Calculated properties

[r²SCAN] AgAl(CO3)(OH)2 (Imma): net spin moment = 0.00 μB per atom
[r²SCAN] Ca2Ru3O8 (R-3m): net spin moment = 0.00 μB per atom
[r²SCAN] ScNbFeAl3 (R-3m): net spin moment = 0.35 μB per atom
[r²SCAN] famatinite-type Cu3AsSe4: net spin moment = 0.00 μB per atom
[r²SCAN] BaZrO3 (Imma): net spin moment = 0.00 μB per atom
[r2SCANh] Sr5Bi2Te2 (R3): net spin moment = 0.00 μB per atom
[r²SCAN] Ca6Au2Si9 (Fmm2): net spin moment = 0.00 μB per atom
[HSE] HfO2 (Pca21): net spin moment = 0.00 μB per atom